Simulation summary

Compound & Case & Method & Al-I distance in the transition state (breaking bond) [Å] & Magnitude of the transition state's imaginary frequency (rigid slab) [cm-1] & Net Bader charge on the adsorbate in the transition state [e] & Zero-point correction to the forward barrier [eV] \\
\hline
elementary step Al(CH$_{3}$)$_{2}$ClI* → Al(CH$_{3}$)$_{2}$Cl* + I* on the Al/Cu-terminated θ-CuAl$_{2}$(101) surface & - & rev-vdW-DF2 & 3.87 & 29 & -0.67 & -0.01 \\
AlI$_{3}$* dissociation to AlI$_{2}$* + I* over Al-precovered, Al-terminated Al$_{3}$Ta(110) (17.2 adatoms/nm²) & 1.4 nm² cell & rev-vdW-DF2 & 3.16 & 10 & -1.09 & -0.01 \\